Calculated properties

According to r²SCAN+rVV10, the reaction Ga(C2H5)3(g) → Ga(C2H5)2* + C2H5* (dissociative adsorption; Ga(C2H5)2 goes to the P atom and C2H5 to the Ga atom) at the two atoms of one dimer (bare Ga and bare P) on clean mixed-dimer GaP(001)-(2×4) surface (2.36 nm² cell) has a d(Ga-P) of the new bond, product of 2.30 Å and a d(C-Ga) of the new bond, product of 2.00 Å.